Calculated properties

- GeMgO6Te [P42nm], temperature: 300: hybrid DFT (HSE06) lattice thermal conductivity along the most conductive direction at room temperature from the Boltzmann transport equation with HSE06 26.32 W/(m K), directionally averaged lattice thermal conductivity κL of the isotopically pure crystal at room temperature from the HSE06 phonon BTE 24.09 W/(m K), 4-phonon scattering normalised by total scattering for heat-transporting modes at room temperature (phonon Boltzmann equation, HSE06 hybrid DFT) 2.3 %, thermal-conductivity-weighted median phonon mean free path at room temperature from HSE06 BTE calculations 86.7 nm, κ_lat (a axis, 300 K, HSE06 BTE) 21.82 W/(m K), b-axis lattice thermal conductivity at room temperature (HSE06, phonon BTE) 21.82 W/(m K)